With r2SCAN ΔSCF on HSE06 geometries, we obtain for an added Si atom (bonded to 4 Si at 2.18 to 2.21 Å; 0.4 Å into the 4H-SiC from the interface at the C face (000-1) of 4H-SiC) at Si on C's site (charge 0; 0.4 Å into the 4H-SiC from the interface at the C face (000-1) of 4H-SiC) in a stack of SiO2 on the {0001} faces of 4H-SiC (remark: atoms' shifts narrowly missed their lab check; one small model of the interface; the frozen core made Si's shifts 12% too large in test molecules) a Si 2p binding energy shift with respect to the average in the interior of defect-free 4H-SiC of -2.62 eV. With r2SCAN, we obtain for an ordered substitutional alloy with Pt occupying 1/16 of the Cu sites in Cu (copper) (Fm-3m) (neutral Cu15Pt cell with Im-3m symmetry, [110] tension, lateral contraction and shears free to relax) a d(Cu–Cu) (most elongated Cu–Cu bond, tensile strain ε = 8.8%) of 2.800 angstrom and a d(Cu–Cu) (most elongated Cu–Cu bond, tensile strain ε = 10%) of 2.842 angstrom. With rev-vdW-DF2, we obtain for the band of the antisymmetric Mo-Cl stretch of Cl bonded to Mo (one mode per cell) at the reacting site before the step O-MoCl4* + H2S → O-MoCl3(SH)* + HCl (earlier: MoCl5 binds at O-H and loses Cl as HCl) on low-cristobalite SiO2(101) (single-silanol coverage: 4.9 nm⁻²) (1.6 nm² surface cell) (remark: not checked against measurements) an I_IR per cell (E ⊥ surface) of 2.0 km/mol. Calculations on the band of the C-C stretch of CH2 bonded to C and Si (mixed with the rock of CH3 bonded to C; the higher in wavenumber of 2 such; one mode per cell) at the reacting site after the step O-H* + Si(nPr)Cl3 → O-Si(nPr)Cl2* + HCl on hydroxyl-covered (0001) face of alpha-Al2O3 with 15.3 bridged OH groups/nm² (1.4 nm² surface cell) with PBEsol (remark: such values missed their lab check in r2SCAN+rVV10; the product may have lower forms) yield a harmonic frequency ω of 1071 cm^-1.